We ran r2SCAN+D3(BJ)-ATM on LaSi₂TaO₈ (I-4m2) and found that its formation energy from the elements is -3.11 eV atom⁻¹. We ran MACE-MPA-0 (machine-learned potential) on AuAl(100) (P2₁/m) (thickness t = 12.8 Å) (remark: doubtful) and found that its γ_surf is 1.00 J m-2. When HfGeSi₄N₈ (R3m) is calculated with DFT (PBEsol), the hole effective mass (harmonic mean over directions) is 0.677 m_0. In the lab, CdS (phase not stated) shows an ionisation energy of 6.7 eV (single crystal, (110) face, 1x1 surface). We ran DFT-LDA on zinc blende CdS(110) (F-43m) (thickness t = 8.4 Å) and found that its ionization energy is 6.23 eV. As measured, Mg0.5Zn0.5O (alloy) has a band gap of 4.5 eV (film). When a neutral vacant O site in ordered Mg₀.₅Zn₀.₅O (P-4m2) (supercell of 32 atoms) is calculated with HSE06 hybrid DFT, the computed largest energy gap near the Fermi level is 2.972 eV and the computed occupied-unoccupied gap is 2.972 eV. When Be₃CdS₂Te₂(11-20) (R3m) (thickness t = 5.9 Å) is calculated with DFT (PBE), the EA is 3.96 eV. When RbKBa₅Sr (Amm2) is calculated with r2SCAN meta-GGA, the density is 2.695 g cm⁻³, the average nearest-neighbor distance is 4.484 Å, the cell parameter a is 7.581 Å, the unit cell dimension b is 9.221 Å, the c is 15.85 Å and the average distance from Ba to its 12 nearest neighbors is 4.604 Å. When a Zn atom occupying a Ga lattice site in CuAu-ordered CuGaSe₂ (1/8 substitution) is calculated with DFT (PBE) (remark: doubtful: it includes the strain energy of another functional's geometry), the substitution energy E_sub is -0.02 eV. In experiments on the (111) surface of CaF2 (Fm-3m), the surface energy is 0.45 J/m² ((111) face, 298 K). When CaF₂(111) (Fm-3m) (thickness t = 18.8 Å) is calculated with DFT (PBE), the γ_surf is 0.41 J m-2. When Al₂GaNb₃N₈ (Pm) is calculated with DFT-LDA, the density is 4.431 g cm⁻³, the average nearest-neighbor distance is 1.864 Å, the cell parameter a is 8.242 Å, the unit cell dimension b is 3.255 Å, the c is 8.262 Å and the conventional unit cell angle β is 119.6 deg. We ran rev-vdW-DF2 on Ga₂AlNAs₂ (I-4m2) and found that its formation energy from the elements is -0.22 eV atom⁻¹. We ran PET-OMat-S (machine-learned potential) on a neutral vacant Bi site in CuAu-type NaBi (32-site supercell, μ_Bi at the Bi-rich limit) and found that its ΔEf is 0.60 eV. We ran r2SCAN meta-GGA on Heusler Co₂FeSi(110) (thickness t = 7.8 Å) and found that its net magnetic moment μ is 1.37 μ_B/atom. When Zn4SSe3 (Cm) is calculated with DFT (PBEsol), the computed largest energy gap near the Fermi level is 1.391 eV and the computed occupied-unoccupied gap is 1.391 eV. We ran HSE06 hybrid DFT on the (11-20) surface of CdHgS2 (R3m) (4.2 Å film) and found that its computed lowest direct band-gap energy E_dir is 2.525 eV. We ran AM05 on a neutral Ru interstitial in Ru (Fm-3m) (27-atom cell, from the pure elements) (remark: doubtful: it includes the strain energy of another functional's geometry) and found that its ΔEf is 7.87 eV. When ordered AlP₀.₅As₀.₅ (Cm) is calculated with MACE-MPA-0+D3(BJ) (machine-learned potential), the B0 is 96 GPa. We ran DFT (PBEsol) on ordered Mg₀.₂₅Cd₀.₇₅S(010) (P2₁/m) (thickness t = 3.8 Å) and found that its EA is 4.25 eV. We ran DFT (PBE) on CoCu₂(111) (Fm-3m) (thickness t = 12.8 Å) and found that its computed bandgap is 0.00 eV. We ran DFT (PBE) on GeHf₄SnN₈ (Pm) (remark: doubtful) and found that its effective mass of electrons is 0.44 m_0. When a Se atom occupying a N lattice site (site 6 of 6) in In₂GaAl₃N₆ (P3m1) (16.7% Se doping) is calculated with DFT-LDA, the computed occupied-unoccupied gap is 0.000 eV. When TiPtSe2Te2 (Pm) is calculated with r2SCAN+rVV10, the DOS within ~0.4 eV of EF is 0.259 states/eV per atom. We ran DFT (PBE) on Cd substituting for Zn in cubic perovskite KZnF3 (Pm-3m) (1 in 8) and found that its substitution energy E_sub is 0.69 eV. We ran DFT (PBE) on wurtzite MgTe(10-10) (thickness t = 15.8 Å) (remark: doubtful: it includes the strain energy of another functional's geometry) and found that its γ_surf is 0.32 J m-2. We ran PET-OMat-S (machine-learned potential) on a neutral vacant Sb site (site 4 of 5) in BiSb₅S₄Te₅ (P1) (30-atom supercell, elemental reference states) (remark: doubtful: it includes the strain energy of another functional's geometry) and found that its ΔEf is 1.44 eV. When TiWAl₄(010) (Amm2) (thickness t = 7.7 Å) is calculated with DFT (PBE), the average nearest-neighbor distance is 2.692 Å, the geometric slab thickness excluding atomic radii is 6.224 Å and the minimum interatomic distance is 2.564 Å. We ran MACE-MPA-0 (machine-learned potential) on ordered Mg₀.₂₅Zn₀.₇₅O(010) (Amm2) (thickness t = 11.5 Å) (remark: doubtful: the cell's symmetry or starting geometry may have kept it from a lower structure) and found that its γ_surf is 2.27 J m-2. When ScZnAlO₄(11-20) (R3m) (thickness t = 6.4 Å) is calculated with DFT (PBEsol), the average nearest-neighbor distance is 1.880 Å, the geometric slab thickness excluding atomic radii is 5.168 Å and the minimum interatomic distance is 1.767 Å. We ran HSEsol on ordered In₀.₇₅Ga₀.₂₅Se (Pm) and found that its computed lowest direct band-gap energy E_dir is 0.990 eV. We ran HSE06 hybrid DFT on Sn₃SeTe₂(11-20) (P-3m1) (thickness t = 8.9 Å) and found that its computed bandgap is 1.01 eV. When Zn substituting for Si in TiSi (Pnma) (under +2.4% of biaxial strain in the (100) plane, 25% Zn) is calculated with r2SCAN meta-GGA, the DOS within ~0.4 eV of EF is 0.618 states/eV per atom. When I substituting for Te (next to 3 Be and 1 Cd) in BeCd2Te3 (P3m1) (1 in 12) is calculated with HSEsol, the computed largest energy gap near the Fermi level is 0.465 eV and the computed occupied-unoccupied gap is 0.000 eV.